Computed values

According to DFT-LDA, WHfS3Se (No. 156) has a mean atomic volume of 19 A^3/atom.
At the HSE06@PBE level, GaP (under +1.5% shear between [110] and [001]) shows a theoretical lowest direct bandgap of 2.732 eV. When unstrained GaP (F-43m) is measured, the smallest direct gap is 2.74 eV.
At the PET-OMat-S (machine-learned potential) level, TaWCo6 (P-6m2) shows a lowest ω_opt(Γ) (< 0 if imaginary) of 98.66 cm-1.
At the PET-OMAD-S+D3(BJ) (machine-learned potential) level, Li4AlGa3O8 (P1) (+1.2% biaxial strain in the (001) plane) shows a mean atomic volume of 10 A^3/atom.